crystal; symmetry; system; functional; remark; result; experiment
Ag2GaMg6; P-3m1; neutral Ga-on-Ag antisite (GaAg), simulation box of 36 atoms; HSE; -; density of states within about 0.4 eV of the Fermi energy 0.269 states/eV per atom; -
Na2O2Sr; P-3m1; Y at the Sr position (YSr), site fraction 1/6; GGA-PBEsol; -; substitution energy E_sub -0.31 eV; -
(110)-oriented LiO6Si2V clinopyroxene surface; C2/c; 12.5 Å thin film; MVS; -; ionization energy 4.55 eV; -
AuTiZr2; P4/mmm; neutral vacant Zr site (VZr), 32-atom cell, chemical potentials of the pure elements; GGA-PBEsol; -; energy of formation 2.42 eV; -
SiSrZn; P63/mmc; Ga at the Si position (GaSi), site fraction 1/8; r²SCAN+D3(BJ); -; density of states within about 0.4 eV of the Fermi energy 0.260 states/eV per atom; -
Hf2Se8TiZr; P1; Sb at the Se position (SbSe) (site 4 of 8), site fraction 1/16; r²SCAN+D3(BJ); -; "length of lattice vector a 3.709 angstrom; b 6.411 angstrom; lattice constant c 12.87 angstrom; mean distance between the dopant and its 3 nearest neighbours 2.904 angstrom; volume change per atom -0.074 %"; -
(10-10)-oriented As2Ti6Zn surface; P-62m; 5.9 Å thin film; HSE12s; -; WF 3.82 eV; -
AlCa4Cu6InSn8; I-42m; -; r²SCAN; -; "density of states within about 0.4 eV of the Fermi energy 0.252 states/eV per atom; mixing energy relative to Ca2Cu3AlSn4 and Ca2Cu3InSn4 in the P-4m2 structure -1.237 meV/atom"; -
hexagonal Gd2O3; -; Bi at the Gd position (BiGd), site fraction 1/12; r²SCAN-L; -; "calculated largest gap near EF 2.945 eV; calculated energy separation between the highest filled and lowest empty states 2.945 eV"; undoped Gd2O3 (Ia-3): band gap = 5.2 eV
HgSSeZn; Pm; neutral S-on-Se antisite (SSe) (next to 3 Hg and 1 Zn), 32-atom cell, chemical potentials of the pure elements; r²SCAN; -; energy of formation -0.15 eV; -
Fe2Ge; P-62m; -; PET-OMat-S (machine-learned potential); -; ΔHf -0.05 eV/atom; -
Sb5ScY4; I4/m; -; SevenNet-l3i5 (machine-learned potential); -; "Voigt–Reuss–Hill shear modulus 27.95 GPa; E_Hill 72.70 GPa; elastic tensor component C11 126.5 GPa; elastic tensor component C12 37.02 GPa; elastic tensor component C13 19.74 GPa; elastic tensor component C33 141.0 GPa"; -
Be2CdSe3; Fdd2; -; PET-OMAD-S+D3(BJ) (machine-learned potential); without LO-TO splitting; ω_max(Γ) 547 cm^-1; -
(110)-oriented Hf2VZn surface; P4/mmm; 11.6 Å thin film; GGA-PBEsol; -; WF 4.33 eV; -
SnCdHg2Se4; I-42m; -; HSE; -; calculated bandgap 0.75 eV; -
orthorhombic perovskite BaO3Ti; -; Mg at the Ti position (MgTi), site fraction 1/8; AK13; doubtful: the moment doesn't fit the electron count, so bands are partly filled on this k-mesh; "net magnetic moment of the simulation cell (spin only) 1.203 μB; maximum site-projected spin moment 0.128 μB"; -